Compound & Space group & System & Functional & Remark & Result \\
\hline
amorphous Si3N4 surface with 4.3 NH2 nm⁻² and 4.3 NH nm⁻² & - & pivalic acid adsorbed, surface cell area 1.16 nm² & transition-state theory on rev-vdW-DF2//r2SCAN+rVV10 & not checked against measurements; one patch of a glass that a learned potential made; the slab has a lower form & Arrhenius E_des for intact molecular desorption at 250 °C 0.93 eV; log10 of the rate constant for non-dissociative desorption in s⁻¹ at 150 °C 6.8; log10 of the rate constant for non-dissociative desorption in s⁻¹ at 250 °C 8.9; log10 of the rate constant for non-dissociative desorption in s⁻¹ at 350 °C 10.4; log10 of the rate constant for non-dissociative desorption in s⁻¹ at 450 °C 11.4 \\
AlN & - & aluminum self-interstitial, charge +1, Cs symmetry, local vibrational mode: the only one, mostly of atoms other than the defect's Al & PBEsol at r2SCAN's lattice & may lie within the host's longitudinal optical band & harmonic mode frequency ω at a supercell size of 72 sites 871 1/cm \\
bare Mo(110) & - & reaction Mo(NMe2)4 → Mo(NMe2)3* + NMe2* (Mo(NMe2)4 = tetrakis(dimethylamido)molybdenum) at a full inhibitor layer of butanethiol (bound by BuSH → C4H9S* + ½ H2; 5.9 per nm²), less one molecule per cell,, 1.54 nm² cell & r2SCAN+rVV10 & not checked against measurements; from a constrained structure, not a true saddle; its electronic state is in doubt & activation barrier from the adsorbed state 6.13 eV \\
Zn impurity in a Σ5(001) twist boundary of FCC Cu & - & number of solute atoms per unit GB area = 1.56 nm⁻² & r²SCAN & this method missed its lab check & lowest segregation energy E_seg,min with respect to the most stable solute site in bulk Cu (negative if bound) -0.12 eV \\
bare Ru(0001) slab & - & reaction HfCl4 → HfCl3* + Cl* at a full inhibitor layer of 1-hexyne (bound by BuCCH → C6H9* + ½ H2; 6.3 per nm²), less one molecule per cell,, 1.57 nm² supercell, gas pressure 10 Pa & transition-state theory on r2SCAN+rVV10 & not checked against measurements; from a constrained structure, not a true saddle; the product can fall back, so it assumes a further step that takes 1 s; the top may be a constrained point on the way into the layer; with estimated vibrations & log10 of the net rate per site in s⁻¹ at 150 °C, ignoring competing reactions -22.7; log10 of the net rate per site in s⁻¹ at 250 °C, ignoring competing reactions -20.9; log10 of the net rate per site in s⁻¹ at 350 °C, ignoring competing reactions -19.6 \\
Si & No. 227 & O interstitial at the (111) ISF, in the q = 0 charge state & r2SCAN (VASP) & - & QTAIM charge of O at the energetically most favorable site in the fault -1.7 e; distance from O to its nearest Si neighbour at the most energetically favourable site in the fault 1.610 angstrom; shortest O–Si bond length far from the fault 1.609 angstrom; ΔV_rel at a site remote from the fault plane 12.5 Å³ \\
aqueous-phase rupture of the Ge–O linkage in Ge(OH)2F-OSiH3, a cluster mimicking the oxide on SiGe, by HF in the presence of H3O⁺ & - & microsolvated by 3 additional H2O, c(preassociated etchant) = 1 mol/L, associative path & B3LYP-D4/C-PCM & this method missed its lab check & Gibbs energy change at 25 °C on going from the structure at the foot of the ωB97M-V barrier to the one at its top 35.8 kJ mol⁻¹ \\
near-interface N dangling bond back-bonded to two Si and one Ga for Si3N4 on polar GaN faces & - & 1.5 Å into the amorphous Si3N4 from interface 1, the Ga face, (0001), of GaN against Si3N4, total charge 0, reaction: N• + H2 → N-H + H & r2SCAN + harmonic transition-state theory & one path at one site in one model; the released atom ends up bonded, not free; only H's modes are counted; no tunnelling; not checked against measurements & hydrogen-to-deuterium isotope effect on the backward reaction rate at 125 °C 6.3; hydrogen-to-deuterium isotope effect on the backward reaction rate at 400 °C 3.1 \\
gaseous VCl3I⁺ & - & singlet, cation of: trichloroiodovanadium & r2SCAN-D4//ωB97X-D3(BJ) & - & singlet–triplet electronic energy gap (ET − ES) 1.21 eV \\
gas-phase EI fragmentation pathway LaO(OH) + e⁻ → [LaO]⁺ + OH + 2e⁻ & - & - & B2GP-PLYP-D3(BJ)//ωB97X-D3(BJ) & not checked against measurements & thermochemical threshold at 0 K 9.97 eV \\
amorphous In-Ga-Zn oxide (In:Ga:Zn = 5:1:3) & - & O atom (neighbours Zn at 1.98 Å (which has 4 O), In at 2.15 Å (6 O), In at 2.20 Å (6 O); 2.67 Å from the defect) at interstitial H (charge -1; as H on metal; nearest metals Zn at 1.7 Å, In at 1.8 Å, Zn at 2.6 Å, Zn at 3.1 Å and Ga at 3.2 Å) & LAK ΔSCF on r2SCAN geometries & not checked against measurements; a learned potential made the glass; usually not the lowest form at this charge; without the cell's charged background, about 0.2 eV higher per unit of positive charge & O 1s XPS binding energy shift vs. the mean over O atoms in the defect-free film -0.69 eV \\
amorphous InGaZnO4 of low density (5.24 g/cm³) & - & O atom (bonded to 2 Ga and 1 Zn; 3.79 Å from the defect) at an O vacancy holding two H (charge +2; as one H on metal and a hydroxyl; the missing O was bonded to 2 In and 2 Zn; nearest metals In at 2.0 Å, In at 2.2 Å, Zn at 2.2 Å, Zn at 2.3 Å and Ga at 3.4 Å) & r²SCAN & such values missed their lab check; a learned potential made the glass & electric quadrupole coupling constant C_Q of the O-17 nucleus 4.73 MHz; quadrupolar asymmetry parameter ηQ 0.58 \\